r2SCAN meta-GGA predicts that Co3Zn (P-6m2) has a magnetization M of 1.30 Bohr magnetons per atom. PET-OMAD-S+D3(BJ) (machine-learned potential) gives Ca$_2$CuO$_2$I (R$\bar{3}$m) a Voigt–Reuss–Hill shear modulus of 27.71 GPa, an E$_{VRH}$ of 71.99 GPa, a C11 of 103.5 GPa, a C12 of 41.43 GPa, a C13 of 31.73 GPa and a C33 of 120.8 GPa. r²SCAN+D3(BJ) predicts that SbS2 (C2/m) (remark: without LO-TO splitting) has a highest phonon wavenumber at q = 0 (without LO–TO splitting) of 485 1/cm. PBEsol+D3 predicts that In$_3$AlTe$_6$ (R3) has a ΔH$_f$ of -0.24 eV/atom.